First-principles data

1. AgBiCr4O14(100) [I4, No. 79], O termination above O, a half-occupied layer of O and Cr, from the bulk band edges: HSE06 VBM depth below vacuum 9.21 eV
2. SrSbAsO6(10-11) [P312, No. 149], 2 O termination above Sb, from the bulk band edges: r2SCAN VBM depth below vacuum 7.64 eV
3. C6H3Li2N3O7(101) [P21, No. 4], O termination above Li and OH, from the bulk band edges: HSE06 VBM depth below vacuum 7.92 eV
4. Ba4Hf3TiO12 [Amm2], (100) surface, ending in BaO over HfO2, BaO, HfO2, BaO and HfO2, from the bulk band edges: HSE06 VBM depth below vacuum 4.58 eV
5. La2SnS5(010) [Pbam, No. 55], S termination above La, from the bulk band edges: r2SCAN VBM depth below vacuum 4.32 eV
6. Ga4AsP3 [P-43m], (100) surface, ending in half a plane of Ga over AsP, from the bulk band edges: HSE06 VBM depth below vacuum 5.13 eV
7. Ca2SnO2S2(001) [C2/m, No. 12], S termination above Ca, from the bulk band edges: HSE06 VBM depth below vacuum 5.49 eV
8. half-Heusler YNiBi [F-43m], (110) surface, ending in YNiBi over YNiBi, from the bulk band edges: HSE06 VBM depth below vacuum 3.56 eV
9. Dy2ZrS5 [Pnma], (001) surface, ending in S over 3 S, from the bulk band edges: r2SCAN (remark: 4f levels left out) VBM depth below vacuum 6.27 eV
10. Mg2Cd3TeS4(001) [I-4m2, No. 119], a half-occupied layer of Te termination above Cd, from the bulk band edges: HSE06 VBM depth below vacuum 6.62 eV
11. SrAg2Te2(10-11) [P-3m1, No. 164], Ag termination above Te, from the bulk band edges: r2SCAN+rVV10 VBM depth below vacuum 4.51 eV
12. Na2Pd(NO3)4(010) [P21/c, No. 14], a half-occupied layer of O termination above N, 2 O, a half-occupied layer of O, O, N, Na, O, Pd, O, Na, N, O, 2 O, 2 O, N, N, 2 O, 2 O and O, from the bulk band edges: HSE06 VBM depth below vacuum 8.61 eV
13. BiTa3O9 [P21/m], (10-1) surface, ending in Bi over 2 O, from the bulk band edges: r2SCAN VBM depth below vacuum 6.66 eV
14. CdSiN2 [I-42d], (101) surface, ending in half a plane of N over Cd, from the bulk band edges: HSE06 VBM depth below vacuum 5.42 eV
15. HgCdTe2(010) [Cm, No. 8], HgCdTe2 termination above HgCdTe2, from the bulk band edges: HSE06 VBM depth below vacuum 5.39 eV
16. BiTa7O19(0001) [P-6c2, No. 188], a half-occupied layer of O termination above O, from the bulk band edges: r2SCAN VBM depth below vacuum 9.51 eV
17. Ag2CuPS4(001) [I-4, No. 82], Cu (out of AgCu) termination above 2 S, from the bulk band edges: r2SCAN VBM depth below vacuum 5.34 eV
18. PrPS4 [I41/acd], (213) surface, ending in S (out of PS) over 2 S (out of Pr2S2), S (out of 3 S), 2 S (out of 3 S), 2 Pr (out of Pr2S2), P (out of PS) and P3S3, from the bulk band edges: r2SCAN (remark: 4f levels left out) VBM depth below vacuum 6.71 eV
19. La2Al4O9(010) [Pbam, No. 55], La termination above 2 O and Al, from the bulk band edges: r2SCAN VBM depth below vacuum 4.14 eV
20. AgCuIn2Se4(101) [I-4, No. 82], Se termination above In, from the bulk band edges: HSE06 VBM depth below vacuum 5.84 eV
21. La11Y5O24(110) [C2, No. 5], LaO2 termination above Y2O2, LaO2 and LaO3, from the bulk band edges: HSE06 VBM depth below vacuum 5.50 eV
22. luzonite-type Ga3AlAs4(110), GaAlAs2 termination above Ga2As2, from the bulk band edges: r2SCAN VBM depth below vacuum 5.23 eV
23. Y2Si4CN6(010) [P21/c, No. 14], Si termination above 2 N, from the bulk band edges: r2SCAN VBM depth below vacuum 4.21 eV
24. HgZn2S3(132) [Fdd2, No. 43], HgZn2S3 termination above HgZn2S3, from the bulk band edges: r2SCAN VBM depth below vacuum 6.14 eV